Simulation summary

Compound	Functional	Result
Mo(cyclo[C(CH2)CHCHCHCHCH]) adsorbed on Mo(110)	rev-vdW-DF2	shortest adsorbate-surface Mo-Mo bond length 2.40 Å; d(C_ads–Mo_surf), shortest 2.15 Å; max. C-C bond length (adsorbate) 1.48 Å; length of the Mo–C bond in the adsorbed state 2.48 Å; length of the Mo–H bond in the adsorbed state 2.14 Å
MoO(NH3)Cl4 on β-Mo2N(001) with both Mo and N atoms in the terminating layer	rev-vdW-DF2	shortest adsorbate-surface Mo-Mo bond length 2.68 Å; d(Cl_ads–Mo_surf), shortest 2.41 Å; d(O_ads–Mo_surf), shortest 2.04 Å; max. Mo-Cl bond length (adsorbate) 2.55 Å; length of the Mo–N bond in the adsorbed state 2.23 Å; length of the Mo–O bond in the adsorbed state 1.90 Å